| compound | space group | system | theory | remark | result |
|---|---|---|---|---|---|
| SiCl₂F₂/HfSi(210) adsorption system (Si-terminated surface, crystal axes chosen so that b < c < a) | - | - | rev-vdW-DF2 | - | shortest Cl-Hf distance (adsorbate Cl, surface Hf) 2.83 angstrom; F–Si bond length in the adsorbate 1.58 angstrom; length of the longest Si-Cl bond within the adsorbed species 2.06 angstrom |
| vertically stacked bilayer of SnSSe over PtSe₂ (SnSSe ordered Se-Sn-S from below) in AbC BcA stacking | - | stacking sequence read from the bottom up, capital letters denote anions, lattice-matched by strain | optB86b-vdW | not checked against measurements; sensitive to the choice of valence shells | relative stacking energy (AbC AbC taken as zero) -3.66 meV per unit cell; interlayer spacing d (between the facing atomic planes) 2.906 angstrom |
| an As vacancy near the interface of Al2O3 on As-terminated GaAs(001) | - | 3.6 Å into the GaAs from interface 1, the upper As-terminated (001) face of GaAs against Al2O3, at a site bonded to 4 Ga | HSE06 hybrid DFT | one site in one model; the defect moves or rebonds away from this site | net spin polarization N↑ − N↓ in charge state -2 1 μ_B; minimum Ga–Ga distance across the vacancy (q = -2) 2.42 angstrom; highest Hirshfeld atomic spin density, on As, q = -2 0.66 μ_B |
| bare Rh(111) surface | - | ordered monolayer of the alkyne C10H18 (R-C≡CH → RCC* + ½ H2, R = octyl), packing density 4.02 molecules/nm², 1 per supercell | optB88-vdW on rev-vdW-DF2 geometries | not checked against measurements; noisy by about 0.05 eV | φ (uncoated substrate) 5.45 eV |
| tungsten | Im3̄m, no. 229 | ordered substitutional alloy with Mn occupying 1/16 of the W sites, charge-neutral W₁₅Mn cell with Pm-3m symmetry, uniaxial tensile loading along [100], all other stress components relaxed to zero | r2SCAN meta-GGA | - | transverse strain perpendicular to the loading direction and to [010] at 15% tensile strain -4.5 %; transverse strain perpendicular to the loading direction and to [010] at 17.5% tensile strain -5.4 %; transverse strain perpendicular to the loading direction and to [010] at 20% tensile strain -6.5 % |
| reaction Al(CH3CH(CH2)CH3)2(hfac)* → Al(CH3CH(CH2)CH3)2* + hfac* on Al/Cu-terminated η2-CuAl(001) (axes b < c < a) | - | hfac: hexafluoroacetylacetonate | optB88-vdW//rev-vdW-DF2 | this method puts whole depositions too far uphill | reaction energy with each species adsorbed separately 0.79 eV |
| isolated Ag adatom at the B-type step (triangular microfacet) on Au(111) | - | - | RPBE | - | energy at the lower step edge relative to the terrace -0.331 eV |
| amorphous indium zinc oxide with an atomic In:Zn ratio of 1:5 | - | O atom (neighbours Zn at 1.96 Å (which has 4 O), Zn at 2.01 Å (4 O), Zn at 2.06 Å (4 O), Zn at 2.08 Å (5 O)), quenched sample no. 3, free of defects, convolved with a 1 eV broadening function, energies calibrated on the observed peak of ZnO | LAK with a full core hole on r²SCAN geometries | such values missed their lab check; a learned potential made the glass | photon energy at which the O K-edge absorption cross section first reaches 0.25 Mb 531.65 eV; normalized first moment of the O K-edge XAS spectrum over 528–548 eV 538.29 eV; position of the 1st of 3 absorption peaks at the O K edge 533.6 eV; O K-edge NEXAFS peak energy (2nd peak out of 3) 536.2 eV; oxygen K-edge NEXAFS peak position (3rd peak out of 3) 541.9 eV |
| MoF₆* → MoF₅* + F* on tetragonal MoSi₂(112), Si-terminated, 6.5 CH₃ nm⁻² precoverage | - | slab cell with a surface area of 1.24 nm² | r²SCAN+rVV10//rev-vdW-DF2 | the same calculation in rev-vdW-DF2 missed its lab check on clean surfaces' barriers; the surface itself rearranges; the layer rearranges into a higher form than its reference, and a lower one may exist; the layer has a lower arrangement that the search missed; the saddle has no imaginary mode on a rigid slab; may include a further rebuilding of the surface; the saddle is mainly another motion than the bond's breaking | intrinsic activation energy of the surface step, from the adsorbed reactant 0.52 eV |
| IGZO | P2/m, no. 10 | W–vacancy complex (W_In–v_Ga), Ga and Zn ordered in rows, charge -1, spin 1/2, on the In site with 6 O at a mean 2.19 Å, about C1 symmetry, nucleus: Zn with 4 O at 1.96 to 2.01 Å, 3.62 Å from the atom with the most spin | DD-PBE0 on HSE06 geometries | sensitive to the k-mesh | quadrupole coupling constant of ⁶⁷Zn 6.98 MHz; ∫(ρ↑ − ρ↓) dV over the atom's Voronoi cell 0.002 electrons |
| shorted capacitor of tetragonal (P4mm) BaTiO₃ (001) on SrO-ended SrRuO₃(001) and under Ir(001) | - | film 17 cation planes thick, TiO₂-terminated, cubic perovskite SrRuO₃ and fcc Ir both strained to fit the film, abrupt interfaces and a single domain, polarized downward, planes counted in the direction of P | r²SCAN+rVV10 | not checked against measurements | average atoms-in-molecules (AIM) charge per cation in cation layer 7 2.29 e; average atoms-in-molecules (AIM) charge per cation in cation layer 8 1.56 e; average atoms-in-molecules (AIM) charge per cation in cation layer 9 2.29 e; average atoms-in-molecules (AIM) charge per cation in cation layer 10 1.56 e; average atoms-in-molecules (AIM) charge per cation in cation layer 11 2.29 e; average atoms-in-molecules (AIM) charge per cation in cation layer 12 1.56 e |
| a shorted capacitor of wurtzite Al0.67Sc0.33N (0001) between Ti-ended TiN(111) electrodes | - | 8 cation planes thick, ordered alloy with zigzag chains of the rarer cation, rock-salt TiN strained to fit the film, single domain, with Y in place of all the outermost cations at its top interface, at the bottom electrode | r²SCAN+rVV10 | this method missed its lab check; the electrode is strained by up to 5.6%; an interface reacted; carriers spilled into the film in r2SCAN+rVV10, so barriers and fields reflect a pinned band edge, not the interface; includes any change in the interface's bonding | n-type SBH difference between polarization states (away from minus toward the electrode) -1.15 eV; effective screening length λ -0.043 angstrom |
| AlNTi₂ | P6₃/mmc, no. 194 | Osᵢ diffusion | r2SCAN meta-GGA | not checked against measurements | migration barrier within the (001) plane 0.64 eV; solution energy at the highest saddle point, relative to bulk Os 2.45 eV |
| Au₂InLu₂ | P4/mbm, no. 127 | single-crystalline, (110) top surface, in-plane current with I ⟂ [001], specularity parameter p = 0 at all surfaces | RPBE + a Boltzmann size-effect model | not checked against measurements; its bulk resistivity comes from a calculation that missed its lab check; the phonons aren't converged; the lattice has imaginary phonons at 295 K in one or more functionals | electrical resistivity at T = 295 K for a square cross-section interconnect line with 5 nm width 97.0 μΩ-cm; electrical resistivity at T = 295 K for a square cross-section interconnect line with 10 nm width 76.5 μΩ-cm; electrical resistivity at T = 295 K for a square cross-section interconnect line with 20 nm width 65.5 μΩ-cm |
| additional C atom in a-W₃₆Si₁₄N₅₀ | - | in one cell, at the highest saddle of the easiest endless path, with nearby atoms N 1.29, W 2.18, W 2.28 Å away | r2SCAN meta-GGA | a learned potential made the glass | AIM charge of C 0.27 e; approximate V̄_C per atom 7.9 Å^3; maximum atomic displacement in the host (occurring for N) 0.76 angstrom |
| amorphous In-Ga-Zn oxide (In:Ga:Zn = 1:1:4) | - | O atom (bonded to 3 Zn; to 4 Zn without the defect; 3.34 Å from the defect) at an O vacancy with one H 3.4 Å away (charge -1; as H on metal; the missing O was bonded to 1 Ga and 2 Zn; the metals nearest to the vacant site are Zn at 1.6 Å, Zn at 1.7 Å, Zn at 2.1 Å, Zn at 2.2 Å and Zn at 3.3 Å) | r2SCAN meta-GGA | not checked against measurements; a learned potential made the glass; it may ionize in a larger cell; metals trap two of the electrons, and in HSE06 such forms are almost never as stable as charge +1; includes a lasting rearrangement of the glass; without the cell's charged background, about 0.2 eV higher per unit of positive charge; with the core hole its sign may differ | O 1s XPS binding energy shift (initial-state approximation) referenced to the mean of all O sites in the defect-free film -0.70 eV; initial-state oxygen 1s core-electron binding energy minus that of the same atom without the defect -0.34 eV |
| the reaction H2* + Cl* → HCl* + H* on Ru/Si-terminated CsCl-type RuSi(110) precovered with 8.2 Cl per nm² | - | 0.97 nm² cell | harmonic transition-state theory on r²SCAN+rVV10//rev-vdW-DF2 | the same calculation in rev-vdW-DF2 missed its lab check on clean surfaces' barriers; the layer rearranges into a higher form than its reference, and a lower one may exist; the surface itself rearranges; the layer has a lower arrangement that the search missed; the search may have missed a lower arrangement of the layer | log10(k_f/s⁻¹) at 200 °C, per site at unit coverages 1.8; log10(k_f/s⁻¹) at 300 °C, per site at unit coverages 3.7; log10(k_f/s⁻¹) at 400 °C, per site at unit coverages 5.1 |
| amorphous 3:1:1 indium-gallium-zinc oxide | - | O atom (neighbours Zn at 1.93 Å (which has 4 O), In at 2.08 Å (5 O), In at 2.09 Å (5 O)), quenched sample no. 8, free of defects, convolved with a 1 eV broadening function, energies calibrated on the observed peak of ZnO | LAK with a full core hole on r²SCAN geometries | not checked against measurements; a learned potential made the glass | O K-edge σ_abs at peak 1 of 3 1.08 Mb; O K-edge XAS intensity at the top of peak 2 of 3 (as a cross section) 0.43 Mb; σ_peak (O K-edge XAS, peak 3 of 3) 0.62 Mb |
| zinc-blende indium phosphide | - | O–Sn complex (O_P–Sn_In), charge 0, atom: Sn with 3 P at 2.61 Å and 1 O at 3.09 Å, part of the defect | PBEsol ΔSCF on r²SCAN geometries | such values missed their lab check, which had only other elements; one k-point can split like atoms by about 0.3 eV | Sn 3d XPS chemical shift vs. Sn on the In site (q = +1) -1.11 eV |
| hydroxylated (1̄11) surface of monoclinic ZrO₂ with 4.5 bridging OH groups per nm² | - | surface Zr atom (bonded to 6 O, and to N of the adsorbate; 1.6 Å below the adsorbate-free surface's top heavy atom) beside intact adsorbed NF3, surface coverage 0.75 nm⁻² | r²SCAN ΔSCF on r²SCAN+rVV10 geometries | its lab check passed, but had no case like this; at best metastable, as a reacted form is lower; less sure for a transition metal in a compound | Zr 3d5/2 core-level shift with respect to the substrate line -0.23 eV; initial-state contribution to the Zr 3d5/2 core-level shift relative to the substrate peak -0.35 eV; final-state contribution to the Zr 3d5/2 core-level shift relative to the substrate peak 0.12 eV |
| molybdenum | Im3̄m, no. 229 | decohesion at a (100) layer of interstitial nitrogen atoms, N coverage 2.52 atoms nm⁻² or 1 per 4 primitive 1×1 cells, no net cell charge, cleavage through a 1.58 Å interlayer gap | r2SCAN meta-GGA | r2SCAN probably overstates the clean faces' magnetism | cleavage stress σ at an opening of 2.2 Å (unrelaxed) 11.1 GPa |
| β-ZrF₄(100) plus one ZrF₄ formula unit | - | reaction Zr* + 4 F* + 3 HNMe2(g) → ZrF(NMe2)3(g) + 3 HF(g) at the added Zr atom (originally bonded to 6 F), 1.54 nm² slab cell | ωB97M-V//r²SCAN+rVV10 | r2SCAN+rVV10 missed its lab check on which materials etch | total reaction energy per atom removed 5.62 eV |
| reaction ZrCp2Cl2* + AlI2* → ZrCp2Cl* + AlClI2* on Al-terminated D023-ZrAl3(110) | - | - | harmonic transition-state theory on RPBE//rev-vdW-DF2 | - | log10 of the site-normalized backward rate constant in s⁻¹ at unit coverages, 300 °C 6.7 |
| the reaction SiH2Cl2* → SiHCl2* + H* on Si-terminated CoSi2(111) precovered with 3.6 CO per nm² | - | 1.12 nm² cell | harmonic transition-state theory on RPBE//rev-vdW-DF2 | the reactant is unbound in this method, so this means little | log₁₀ of the forward rate constant k_f (s⁻¹) at 200 °C 2.6; log₁₀ of the forward rate constant k_f (s⁻¹) at 300 °C 4.2; log₁₀ of the forward rate constant k_f (s⁻¹) at 400 °C 5.4 |
| amorphous Ga2O3 | - | O atom (bonded to 3 Ga; 2.67 Å from the defect) at an O vacancy holding one H (charge -1; as H on metal; the missing O was bonded to 3 Ga; nearest metals Ga at 1.4 Å, Ga at 1.5 Å, Ga at 2.6 Å, Ga at 2.8 Å and Ga at 3.4 Å) | HSE06 on r²SCAN geometries | such values missed their lab check; a learned potential made the glass; the structure isn't a minimum in HSE06; metals trap two of the electrons | oxygen-17 quadrupolar coupling C_Q 5.70 MHz |
| amorphous 2:1:2 indium-gallium-zinc oxide | - | O atom (bonded to 2 In, 1 Ga and 1 Zn; 3.25 Å from the defect) at interstitial H (charge -1; as H on metal; nearest metals Zn at 1.6 Å, In at 1.9 Å, Ga at 3.4 Å, Zn at 3.5 Å and Zn at 3.5 Å) | HSE06 on r²SCAN geometries | such values missed their lab check; a learned potential made the glass; usually not the lowest form at this charge | oxygen-17 quadrupolar coupling C_Q -2.09 MHz |
| amorphous In-Ga-Zn oxide (In:Ga:Zn = 3:2:1) | - | defect-free | HSE06 ΔSCF on r²SCAN geometries | such values missed their lab check; a learned potential made the glass | shift of the mean BE(O 1s) − BE(In 3d) versus crystalline In₂O₃, maximum over 8 quenched samples 0.17 eV; 1σ spread of the change in the mean binding energy difference (O 1s − In 3d) across 8 quenched samples 0.07 eV; change in the mean O 1s − Zn 2p binding-energy difference relative to crystalline ZnO, mean over 8 quenched samples -0.30 eV; sample-minus-crystalline ZnO shift in the mean O 1s − Zn 2p binding-energy difference, min over 8 quenched samples -0.38 eV; shift of the mean BE(O 1s) − BE(Zn 2p) versus crystalline ZnO, maximum over 8 quenched samples -0.21 eV; 1σ spread of the change in the mean binding energy difference (O 1s − Zn 2p) across 8 quenched samples 0.06 eV |
| initially bare bixbyite Y2O3(111), after adsorbing 0.5 HBr per nm² | - | reaction HBr(g) → HBr(surface, split or whole), 1.94 nm² cell | RPBE//r²SCAN+rVV10 | not checked against measurements | mean energy of reaction for building up this coverage from zero -2.78 eV |
| first intermediate in the aqueous cleavage of the Si-Si bond of Si(OH)2-Si on an edge of a ten-atom cage cut from silicon and capped with H, as on a (100) face (a cluster model of silicon) by HF2⁻ with NH4⁺ | - | 3 further explicit waters, etchant at 1 mol/L, its parts already together, associative path; at this point: adduct | ωB97M-V/SMD//B3LYP-D4 | - | Si-Si Wiberg bond order (bond to the leaving group) 0.88; charge of the central Si in Knizia's intrinsic atomic orbital scheme 1.18 e; partial charge on the leaving silicon from intrinsic atomic orbital analysis -0.03 e; Wiberg bond order of the new Si–F bond 0.41 |
| a shorted capacitor of polar (Pca21) Hf0.5Zr0.5O2 (111) between Ir(111) electrodes | - | 6 cation planes thick, ordered alloy, fcc Ir strained to fit the film, abrupt single-domain model, polarization counted from cubic fluorite, with 1/2 H added for each outermost cation at its top interface | RPBE on r²SCAN+rVV10 geometries | not checked against measurements | polarisation-induced change in mean electron barrier Δφ_n (both interfaces, up state minus down state) -0.17 eV; energy of the up-polarized state relative to the down-polarized state 0.05 J/m² |
| tungsten disilicide | I4/mmm, no. 139 | W_Si-V_Si pair | r2SCAN meta-GGA | not checked against measurements; uses lower magnetic states in which it wasn't relaxed | migration volume in the basal plane 3.4 Å^3; in-plane attempt frequency ν* (Vineyard), basal plane 10 THz; absolute value of the imaginary vibrational frequency at the transition state for diffusion within the basal plane 3.2 THz |
| vitreous Si₂N₂O | - | reaction Si-O + CH3OH → Si-OCH3 + H-O of one molecule with one Si-O bond, one site selected for a low-lying transition state and product, d(Si–O) = 1.63 Å, ∠Si–O–Si = 120°, attacked Si with 3 O and 1 N neighbors, leaving O with 2 Si | PBE0-D3(BJ) on r²SCAN+rVV10 geometries | a learned potential made the glass | calculated gamma-point energy gap of the simulation cell before exposure to the molecule 5.91 eV; calculated Γ–Γ gap of the periodic cell at the reactant-complex geometry 5.97 eV |